CH3CHCH2* dissociation to CH3CHCH* + H* at the (111) surface of copper | harmonic transition-state theory on r2SCAN+rVV10//rev-vdW-DF2 (remark: the same calculation in rev-vdW-DF2 missed its lab check on barriers) | 200 °C forward rate constant, log10(k/s⁻¹) 1.0 | 300 °C forward rate constant, log10(k/s⁻¹) 3.1 | 400 °C forward rate constant, log10(k/s⁻¹) 4.6 | log10 of the site-normalized backward rate constant in s⁻¹ at unit coverages, 300 °C 5.8 | log₁₀ of the surface reaction probability per collision from the gas phase at 300 °C -7.7
bare W(110), reaction Hf(OtBu)4 → C16H35HfO4* + H* (by C-H scission; Hf(OtBu)4 = tetrakis(tert-butoxo)hafnium) at a full inhibitor layer of 3-hexyne (bound by hexyne → C6H9* + ½ H2; 3.4 per nm²), less one molecule per cell,, 1.48 nm² cell | rev-vdW-DF2//r2SCAN+rVV10 (remark: not checked against measurements; an unconfirmed saddle; its electronic state is in doubt) | surface reaction barrier starting from the adsorbed state 1.20 eV
clean (100) face of silicon with p(2×2)-ordered buckled dimers, band of the N-C stretch of CH3 bonded to N (mixed with the rock of CH3 bonded to N; N-C stretch of CH2 bonded to C and N; the higher in wavenumber of 2 such; one mode per cell) at the reacting site after the step Hf(NEtMe)4 → Hf(NEtMe)3* + NEtMe*, 1.2 nm² cell | DFT (PBEsol) (remark: not checked against measurements; the product may have lower forms; rough, from few k-points) | IR intensity per cell summed over both in-plane directions 40 km/mol
bare AlN(10-10) surface, surface N atom (bonded to 3 Al, and to In of the adsorbate; level with the adsorbate-free surface's top heavy atom; one of 2 alike) beside reacted InMe3 (split into CH3In (on N) and 2 × CH3 (on Al)), coverage 1.08 per nm² | PBEsol ΔSCF on r2SCAN+rVV10 geometries (remark: its lab check passed, but had no case like this; other products may be lower) | BE(N 1s) relative to E_vac of the surface prior to adsorption (single-line experimental calibration) 401.15 eV | N 1s binding energy shift relative to the substrate peak -0.20 eV